Calculated properties

r²SCAN run on thallium zinc fluoride (TlZnF3) in Pm-3m finished: ρ_calc = 7.75 g/cm3, energy above the lowest-energy combination of other phases = -8 meV atom⁻¹, cohesive energy of the solid = 3.59 eV atom⁻¹
GGA-PBE run on Li2SiTeO6 in P-1 finished: ρ_calc = 4.26 g/cm3, energy above the lowest-energy combination of other phases = 69 meV atom⁻¹, cohesive energy of the solid = 4.73 eV atom⁻¹
r²SCAN run on Nd4Ni2PbSb3 in Pmm2 finished: ρ_calc = 7.77 g/cm3, energy above the lowest-energy combination of other phases = 44 meV atom⁻¹, N(E_F) = 0.40 per eV per atom
GGA-PBE run on ThIr2B2 in Fddd finished: ρ_calc = 13.92 g/cm3, cohesive energy of the solid = 7.42 eV atom⁻¹, N(E_F) = 0.53 per eV per atom